First-principles data

Task: estimate the r2SCAN+rVV10 result for Sr$_2$Pd$_2$Sb (space group C2/c).
Answer: colour CIELAB (L*) 72, colour CIELAB (a*) 0.00, colour CIELAB (b*) 1 and colour CIELAB (C*) 1

Task: estimate the r2SCAN meta-GGA result for Ba$_3$Au$_3$Zn$_8$ (space group Immm).
Answer: colour CIELAB (L*) 77, colour CIELAB (a*) 4, colour CIELAB (b*) 3 and colour CIELAB (C*) 5